First-principles data

Zr<sub>2</sub>Al<sub>2</sub>O<sub>7</sub> (amorphous), one triplet O2 molecule, at one cell's bottleneck, in a ring of 3 Al, 3 Zr and 6 O atoms, centred 0.66 Å from the nearest atom of the undisturbed glass, closest contact O to Zr 2.18 Å by PBE0-D3(BJ) on r²SCAN+rVV10 geometries (remark: not checked against measurements; a learned potential made the glass; bonds of the glass change; the search can miss sites where the gas takes an electron or reacts; for the intact gas, which may also react with the glass) => barrier to permeation (highest point of the easiest path through the glass, relative to the free gas) 3.34 eV, barrier to diffusion (highest point of the easiest path through the glass, relative to the lowest site) 2.24 eV
GeS<sub>2</sub> (amorphous), one Xe atom, at one cell's bottleneck, centred 2.1 Å from the nearest atom of the undisturbed glass, closest contact Xe to S 3.35 Å by rev-vdW-DF2 on r²SCAN+rVV10 geometries (remark: not checked against measurements; a learned potential made the glass; bonds of the glass change; the top is approximate, as no saddle converged) => barrier to permeation (highest point of the easiest path through the glass, relative to the free gas) 0.88 eV, barrier to diffusion (highest point of the easiest path through the glass, relative to the lowest site) 1.03 eV